DFT results

Within LAK on r2SCAN geometries, an O atom (bonded to 1 Ga and 2 Zn; 3.89 Å from the defect) at interstitial H (charge +1; as a hydroxyl; nearest metals Zn at 2.3 Å, Zn at 2.3 Å, Ga at 2.4 Å, Zn at 2.5 Å and Ga at 3.0 Å) in amorphous ternary oxide containing gallium and zinc in a mole ratio of 1 to 1 (remark: such values missed their lab check; a learned potential made the glass) is found to have a quadrupole coupling C_Q of ¹⁷O of 3.53 MHz.